First-principles data

HSE06 with spin–orbit coupling predicts that the GaSb0.875As0.125/AlAs interface, pseudomorphic on In0.43Ga0.57As(001) has an electron barrier from the first layer into the second of -0.257 eV, a hole barrier from the first layer into the second of 1.30 eV, a calculated first layer's gap of 0.675 eV and a calculated second layer's gap of 1.71 eV.

HSE06 with spin–orbit coupling gives the Hg0.6875Zn0.3125Se0.0625Te0.9375/Mg0.4375Hg0.5625Te interface, pseudomorphic on CdTe(001) an electron barrier from the first layer into the second of 0.468 eV, a hole barrier from the first layer into the second of 0.360 eV, a calculated first layer's gap of 0.140 eV and a calculated second layer's gap of 0.968 eV.

HSE06 with spin–orbit coupling gives the Ga0.6875In0.3125As/Al0.625Ga0.375As0.8125Sb0.1875 interface, pseudomorphic on In0.25Al0.75As(001) an electron barrier from the first layer into the second of 0.789 eV, a hole barrier from the first layer into the second of 0.124 eV, a calculated first layer's gap of 0.801 eV and a calculated second layer's gap of 1.71 eV.

HSE06 with spin–orbit coupling gives Al0.0625Ga0.9375As0.5Sb0.5/In0.0625Al0.9375As on In0.05Ga0.95As(001) an electron barrier from the first layer into the second of -0.111 eV, a hole barrier from the first layer into the second of 1.14 eV, a calculated first layer's gap of 0.930 eV and a calculated second layer's gap of 1.96 eV.

HSE06 with spin–orbit coupling predicts that the Ge/Ge0.40625Si0.59375 interface, pseudomorphic on Si0.75Ge0.25(001) has an electron barrier from the first layer into the second of -0.253 eV, a hole barrier from the first layer into the second of 0.621 eV, a calculated first layer's gap of 0.583 eV and a calculated second layer's gap of 0.951 eV.

HSE06 with spin–orbit coupling predicts that the InAs/Al0.5625Ga0.4375As0.1875Sb0.8125 interface, pseudomorphic on InP(001) has an electron barrier from the first layer into the second of 1.15 eV, a hole barrier from the first layer into the second of -0.333 eV, a calculated first layer's gap of 0.319 eV and a calculated second layer's gap of 1.13 eV.

HSE06 with spin–orbit coupling gives the Ga0.0625In0.9375As/In0.5Al0.5As0.9375Sb0.0625 interface, pseudomorphic on GaSb(001) an electron barrier from the first layer into the second of 0.588 eV, a hole barrier from the first layer into the second of 0.0562 eV, a calculated first layer's gap of 0.241 eV and a calculated second layer's gap of 0.884 eV.

HSE06 with spin–orbit coupling gives the Ge/GaSb0.25As0.75 interface, pseudomorphic on Ge(110) (remark: this method failed a lab check: barrier for electrons) an electron barrier from the first layer into the second of 0.0502 eV.

a dielectric-dependent hybrid with spin–orbit coupling predicts that NaSbO3/AgTa0.25Nb0.75O3 on K0.5Na0.5NbO3(001) (remark: this method failed a lab check: barrier for electrons) has an electron barrier from the first layer into the second of 0.733 eV.

HSE06 with spin–orbit coupling gives the In0.8125Ga0.1875As0.6875P0.3125/Al0.9375In0.0625As interface, pseudomorphic on InP(001) an electron barrier from the first layer into the second of 0.646 eV, a hole barrier from the first layer into the second of 0.285 eV, a calculated first layer's gap of 0.728 eV and a calculated second layer's gap of 1.66 eV.

HSE06 with spin–orbit coupling gives the MgS/Mg0.9375Zn0.0625S interface, pseudomorphic on GaAs(001) an electron barrier from the first layer into the second of -0.0620 eV, a hole barrier from the first layer into the second of -0.0905 eV, a calculated first layer's gap of 4.53 eV and a calculated second layer's gap of 4.38 eV.

HSE06 with spin–orbit coupling gives the Ge/GaSb0.3125As0.6875 interface, pseudomorphic on Ge(110) (remark: this method failed a lab check: barrier for electrons) an electron barrier from the first layer into the second of 0.103 eV.